First-principles data

Si0.5Ge0.5(100)-(2×1), one Cl per dimer atom, with 6.5 Cl per nm² then replaced by F, reaction Cl(surface) + HF(g) → F(surface) + HCl(g), cell area 1.23 nm² by (RPA+rSE)@PBEsol//r2SCAN+rVV10 (remark: r2SCAN+rVV10 missed its lab check on metals; a rebuilt layer, which a real surface needn't reach; one random arrangement of the alloy) => mean differential reaction energy over the range from zero to this coverage -0.14 eV
initially bare Mo(110), after adsorbing 1.2 Br per nm², reaction 1/2 Br2(g) → Br(surface), 0.84 nm² cell by rev-vdW-DF2//r2SCAN+rVV10 (remark: r2SCAN+rVV10 missed its lab check) => mean differential reaction energy over the range from zero to this coverage -2.82 eV
initially bare HfO2(-111) (monoclinic phase) + 3.1 HCl/nm² adsorbed, reaction HCl(g) → HCl(surface, split or whole), cell area 1.31 nm² by rev-vdW-DF2//r2SCAN+rVV10 (remark: not checked against measurements; a rebuilt layer, which a real surface needn't reach) => mean differential reaction energy over the range from zero to this coverage -1.72 eV, mean differential reaction energy over the coverage step from 1.5 per nm² to this coverage -1.54 eV
rearranged form of amorphous SiO2 with OH, after replacing 2.8 OH per nm² by Cl, reaction OH(surface) + 1/2 Cl2(g) → Cl(surface) + 1/2 O2(g) + 1/2 H2(g), 1.45 nm² cell by r2SCAN+rVV10 (remark: not checked against measurements; a rebuilt layer, which a real surface needn't reach; one patch of a glass that a learned potential made) => mean differential reaction energy over the range from zero to this coverage 1.74 eV
hydroxylated anatase TiO2 (001) (4.7 terminal OH nm⁻²) loaded with 0.8 HCl nm⁻², reaction HCl(g) → HCl(surface, split or whole), cell area 1.28 nm² by r2SCAN+rVV10 (remark: not checked against measurements; a rebuilt layer, which a real surface needn't reach) => mean differential reaction energy over the range from zero to this coverage -1.06 eV
I adsorbed on clean Cu(111), coverage 13.7 nm⁻², reaction 1/2 I2(g) → I(surface), cell area 0.66 nm² by RPBE//r2SCAN+rVV10 (remark: r2SCAN+rVV10 missed its lab check; a rebuilt layer, which a real surface needn't reach; r2SCAN+rVV10's magnetism here may be an artefact) => mean differential reaction energy over the range from zero to this coverage -0.50 eV, mean differential reaction energy over the coverage step from 9.1 per nm² to this coverage -0.15 eV
initially bare Al(111), after adsorbing 10.9 N per nm², reaction N(g) → N(surface), 0.83 nm² cell by rev-vdW-DF2//r2SCAN+rVV10 (remark: r2SCAN+rVV10 missed its lab check; a rebuilt layer, which a real surface needn't reach) => mean differential reaction energy over the range from zero to this coverage -7.04 eV
Si(100) slab with HF uptake of 6.8 molecules per square nanometre, built from the bare p(2×2) surface with buckled dimers, reaction HF(g) → HF(surface, split or whole), cell area 1.18 nm² by RPA@PBEsol//r2SCAN+rVV10 (remark: r2SCAN+rVV10 missed its lab check on metals; a rebuilt layer, which a real surface needn't reach) => mean differential reaction energy over the range from zero to this coverage -2.23 eV
rearranged configuration of a-Si3N4 with surface NH2 and NH after Br-for-NH2 substitution at 2.6 nm⁻², reaction NH2(surface) + 1/2 Br2(g) → Br(surface) + 1/2 N2(g) + H2(g), cell area 1.16 nm² by r2SCAN+rVV10 (remark: not checked against measurements; its edge-sharing tetrahedra may be unusually reactive; one patch of a glass that a learned potential made) => mean differential reaction energy over the range from zero to this coverage 0.11 eV
AlN(10-10), with one F on each top Al and one H on each top N, after replacing 2.2 N per nm² by 3 F each, reaction N(surface) + 3/2 F2(g) → 3 F(surface) + 1/2 N2(g), 0.93 nm² cell by r2SCAN+rVV10 (remark: not checked against measurements; a rebuilt layer, which a real surface needn't reach) => mean differential reaction energy over the range from zero to this coverage -10.08 eV
H adsorbed on clean Pt(111), coverage 22.5 nm⁻², reaction H(g) → H(surface), cell area 0.80 nm² by rev-vdW-DF2//r2SCAN+rVV10 (remark: r2SCAN+rVV10 missed its lab check; a rebuilt layer, which a real surface needn't reach; r2SCAN+rVV10's magnetism here may be an artefact) => mean differential reaction energy over the range from zero to this coverage -2.71 eV
H adsorbed on clean Ir(100), coverage 3.4 nm⁻², reaction H(g) → H(surface), cell area 1.18 nm² by rev-vdW-DF2//r2SCAN+rVV10 (remark: r2SCAN+rVV10 missed its lab check) => mean differential reaction energy over the range from zero to this coverage -3.09 eV